HSE06 on r2SCAN geometries run on amorphous InGaZnO4 (a-InGaZnO4), O atom (bonded to 1 In, 1 Ga and 2 Zn; to 1 Ga and 2 Zn without the defect; 3.55 Å from the defect) at an O vacancy (charge +2; the missing O was bonded to 1 Ga and 3 Zn; nearest metals Zn at 2.1 Å, Zn at 2.1 Å, Ga at 2.1 Å, Zn at 2.3 Å and Ga at 3.1 Å) (remark: such values missed their lab check; a learned potential made the glass; the sign means little, as η is near 1) finished: quadrupole coupling C_Q of ¹⁷O = -1.88 MHz